HF + CF₃COOH (T = 160 °C, p = 3000 Pa) | B3LYP-D3(BJ) (remark: the pressure is the additive's, beside 1,000 Pa of HF) | additive-assisted transition-state energy on oxide 0.26 eV
HF with CC(F)(F)C(=O)O at 180 °C and 10000 Pa | B3LYP-D3(BJ) (remark: the pressure is the additive's, beside 1,000 Pa of HF) | additive-assisted transition-state energy on oxide 0.24 eV
HF with O=C(O)C(F)Cl as an additive (temperature 260 °C, pressure 10000 Pa) | B3LYP-D3(BJ) (remark: the pressure is the additive's, beside 1,000 Pa of HF) | additive-assisted transition-state energy on oxide 0.21 eV